Computed values

Calculations on the reaction [C4H9O3P]H* + MoO2Cl2 → [C4H9O3P]MoO2Cl* + HCl at a full inhibitor layer of butylphosphonic acid (bound by BuPO3H2 + OH* → PC4H10O3* + H2O; 3.4 per nm²) on amorphous TiO$_2$ with 4.1 OH per 100 Å² of surface (1.46 nm² cell) with HSE06-D3(BJ)//r2SCAN+rVV10 (remark: not checked against measurements; a chelated product may be lower; one patch of a glass that a learned potential made; the separated products may be too high) yield a ΔE$_r$ for non-interacting reactants going to non-interacting products of 0.24 eV.
Calculations on a vacuum-separated HfO$_2$ (100) slab containing 4 cation layers and constructed from the monoclinic structure (space group P21/c) (bare) with HSE06 on r2SCAN+rVV10 geometries (remark: not checked against measurements; the k-mesh can miss a band edge) yield an ionisation potential averaged over the two faces of 8.29 eV, an electron affinity referenced to the mean vacuum level of the two surfaces of 3.03 eV and a theoretical band gap (counting any surface states) of 5.25 eV.